KAsO2 [Pbcm], -2% biaxial strain in the (100) plane / MACE-MPA-0 (machine-learned potential) / E_strain 4.168 meV per atom / average in-plane stress (tensile positive) -1.773 GPa
BaSnTi2O6 [Pmm2, no. 25] / MACE-MPA-0 (machine-learned potential) / wavenumber of the lowest-lying optical phonon at the Brillouin zone centre (negative if imaginary) 86.88 cm^-1
NaTaSO2 [P4/mmm], -1% biaxial strain in the (110) plane / DFT-r2SCAN / volume per atom 15.1 Å³/atom
Ga4B2N3Sb3 [Cm] / PBEsol+D3 (remark: doubtful: it includes the strain energy of another functional's geometry) / heat of formation 0.04 eV per atom